Calculated properties

DD-r2SCANH run on Sc2InGaN4 (Cmmm) finished: calculated band gap = 1.41 eV
PBEsol run on Zn3Te2Se (Immm, orthorhombic) finished: calculated band gap = 0.00 eV
WC run on KAgBiCl6 (C2, monoclinic) finished: calculated band gap = 0.00 eV
WC run on TiNbWAl (P4mm), at 5 GPa finished: calculated band gap = 0.00 eV
PBEsol run on TaPt3 (Fmmm, orthorhombic) finished: calculated band gap = 0.00 eV
AM05 run on BaLi2AgZn (I4mm) finished: calculated band gap = 0.00 eV
revM06 run on Ruddlesden–Popper Sr3Ti2O7 (I4/mmm), -0.8% biaxial strain in the (001) plane finished: calculated band gap = 5.54 eV; vs measured: unstrained Sr3Ti2O7 (layered perovskite, I4/mmm): band gap = 3.2 eV
HISS run on In2GaSbAs2 (I-4m2) finished: calculated band gap = 0.52 eV
WC run on Ba2LaNbO6 (I4/m, tetragonal) finished: calculated band gap = 3.09 eV
HSE06 run on Ni2AgIn (P4/mmm, tetragonal) finished: calculated band gap = 0.00 eV
HSE06 run on Rh4Zn3Al (I4/mmm, tetragonal) finished: calculated band gap = 0.00 eV
HISS run on Y3Si2 (P4/mbm, tetragonal), in the unit cell of Sc3Si2 finished: calculated band gap = 0.00 eV